[DFT-HSE06] MgRu₂Sn₂ [P4/mbm, tetragonal], neutral Sn self-interstitial, 30-atom cell: DOS within ~0.4 eV of EF = 0.312 states/eV per atom
[DFT-PBEsol] CoNi₃Si₈ [Fmmm, orthorhombic], Sb-on-Si substitution, 1 in 16: DOS within ~0.4 eV of EF = 0.255 states/eV per atom
[DFT (LDA)] Zr₅Te₄ [I4/m, tetragonal], (001) surface, 7.6 Å film: work function Φ = 3.57 eV
[DFT-r2SCAN] Si₄C₃Ge [Pmn2₁, orthorhombic]: lattice constant a = 3.218 Å, lattice constant b = 5.764 Å, unit-cell parameter c = 10.80 Å
[r2SCAN+D3(BJ)+SOC] MgCdTe2 [I-42d]: cell volume per atom = 33.9 Å3/atom
[OFR2] Bi₂O₂S [Pnnm, orthorhombic]: calculated minimum direct energy gap = 1.331 eV
[DFT-PBEsol] CdHgZn₂S₃Se [Cm, monoclinic] (remark: doubtful): mean electronic dielectric constant ε∞ = 7.455, static refractive index n(0) averaged over directions = 2.730
[DFT-PBEsol] CaIn₅O₈ [F4̄3m, cubic], neutral missing Ca atom, 56-atom cell, from the pure elements (remark: doubtful): formation energy = 4.86 eV
[r2SCAN+rVV10] MgV₅Ru₆ [Immm, orthorhombic], (001) surface, 18.9 Å film (remark: doubtful: it includes the strain energy of another functional's geometry): surface energy σ = 3.16 J m-2
[SevenNet-0 (machine-learned potential)] SrCuInS₃ [P2₁/m, monoclinic]: cell volume per atom = 22.2 Å3/atom
[DFT-HSE06] Cs2TlAs [Amm2], (010) surface, 11.2 Å film: calculated minimum direct energy gap = 0.564 eV
[rVV10] VSnPtSe₆ [Cm, monoclinic], sheet, 1 layer (remark: doubtful): EA = 5.12 eV